Calculated properties

HSE06 on r2SCAN geometries run on non-crystalline InGaZnO4, In atom (with a share of the trapped electrons; neighbours O at 2.12, 2.15 and 2.19 Å; nearest metal Zn at 2.63 Å; 3.6 Å from the defect) at interstitial H (charge -1; as a hydroxyl; nearest metals Ga at 2.2 Å, Zn at 2.4 Å, Ga at 2.4 Å, In at 2.9 Å and Ga at 3.0 Å) (remark: such values missed their lab check, which had only other elements; a learned potential made the glass; metals trap two of the electrons, and in HSE06 such forms are almost never as stable as charge +1; includes a lasting rearrangement of the glass) finished: indium-115 quadrupolar coupling C_Q = -259 MHz, ηQ = 0.27